| Crystal | Symmetry | Theory | Remark | Energy relative to the composition-weighted average of MnCoSb4 and MnCoBi4 in their P2/m forms [meV/atom] |
|---|---|---|---|---|
| MnCoBi3Sb | Pm | DFT (PBEsol) | doubtful: it includes the strain energy of another functional's geometry | 8.254 |